[PBEsol] Ti₂Nb₃N₅(010) surface (No. 12), 8.6 Å thick layer: specific surface energy = 1.39 J/m^2
[MACE-MPA-0 (machine-learned potential)] RuRh(0001) surface (No. 164), 17.1 Å thick layer: specific surface energy = 1.93 J/m^2